Calculated properties

At the r²SCAN level, the (O(i)–Zr(Hf)) defect complex in monoclinic HfO2 in P2_1/c (defect charge 0, O site with CN = 3, host d(O–Hf) = 2.04–2.14 Å) (remark: such values missed their lab check) shows an initial-state O 1s binding-energy shift from the perfect crystal (one atom 1.1 Å from the defect's centre) of 2.27 eV, an initial-state O 1s binding-energy shift from the perfect crystal (one atom 1.6 Å from the defect's centre) of 2.65 eV, an initial-state O 1s binding-energy shift from the perfect crystal (one atom 2.0 Å from the defect's centre) of -0.08 eV, an initial-state O 1s binding-energy shift from the perfect crystal (one atom 2.2 Å from the defect's centre) of 0.12 eV, an initial-state O 1s binding-energy shift from the perfect crystal (one atom 2.4 Å from the defect's centre) of 0.08 eV and an initial-state O 1s binding-energy shift from the perfect crystal (one atom 2.9 Å from the defect's centre) of -0.06 eV.

According to r²SCAN, C on Si's site next to interstitial Na in α-quartz SiO2 in P3221 (charge +1) (remark: such values missed their lab check) has an initial-state O 1s binding-energy shift from the perfect crystal (one atom 1.2 Å from the defect's centre) of 1.68 eV, an initial-state O 1s binding-energy shift from the perfect crystal (one atom 1.3 Å from the defect's centre) of 1.69 eV, an initial-state O 1s binding-energy shift from the perfect crystal (one atom 2.2 Å from the defect's centre) of 1.51 eV, an initial-state O 1s binding-energy shift from the perfect crystal (one atom 2.6 Å from the defect's centre) of 1.49 eV, an initial-state Si 2p binding-energy shift from the perfect crystal (one atom 2.6 Å from the defect's centre) of 1.34 eV and an initial-state Si 2p binding-energy shift from the perfect crystal (one atom 2.9 Å from the defect's centre) of 1.14 eV.

At the r²SCAN level, the C(i) defect in corundum (Al2O3) (net charge 0 e) (remark: such values missed their lab check) shows an initial-state O 1s binding-energy shift from the perfect crystal (one atom 1.3 Å from the defect's centre) of 0.86 eV, an initial-state O 1s binding-energy shift from the perfect crystal (one atom 2.4 Å from the defect's centre) of 0.13 eV, an initial-state O 1s binding-energy shift from the perfect crystal (one atom 2.5 Å from the defect's centre, the lower in value of 2 sorts there) of -0.12 eV, an initial-state O 1s binding-energy shift from the perfect crystal (one atom 2.5 Å from the defect's centre, the higher in value of 2 sorts there) of 0.31 eV, an initial-state O 1s binding-energy shift from the perfect crystal (one atom 2.6 Å from the defect's centre) of -0.19 eV and an initial-state O 1s binding-energy shift from the perfect crystal (one atom 2.7 Å from the defect's centre, the lower in value of 2 sorts there) of -0.01 eV.